Simulation summary

HSE06 gives the (100) surface of Hg2Zn3S5 [Imm2] (5.9 Å film) an E_vac − E_CBM of 3.85 eV.

HSE12 gives NbIrCo4 [F-43m] (remark: doubtful: the run may have ended in a false, metastable or unconverged electronic or spin state) a N(E) within ~0.4 eV of E_F of 0.422 states/eV per atom, a spin polarization around the Fermi energy of -54.52 % and a largest atomic spin magnetic moment of 2.118 μ_B.

r2SCAN predicts that MgCu₂SiS₂TeSe [Cm] has a compression modulus of 67 GPa.

LDA predicts that Y₃Ir₂Pd [Cmmm] (remark: doubtful: it includes the strain energy of another functional's geometry) has a formation energy per atom of -0.82 eV/atom.